an isolated pair of neutral O and Bi atoms, lowest electronic state found, head-on collision, by centre-of-mass energy by scalar-relativistic ωB97M-V (remark: not checked against measurements; lacks spin-orbit coupling, which matters here) => r_min(E = 1 eV) 1.531 Å, r_min(E = 3 eV) 1.480 Å, r_min(E = 10 eV) 1.365 Å, r_min(E = 30 eV) 1.199 Å, r_min(E = 100 eV) 0.963 Å
pair of neutral C and Mn atoms in vacuum, collision: head-on, energy: CM frame, electronic state: lowest found by scalar-relativistic MP2 (remark: not checked against measurements; far from CCSD(T), as second order isn't enough) => r_min(E = 3 eV) 1.161 Å, r_min(E = 10 eV) 1.038 Å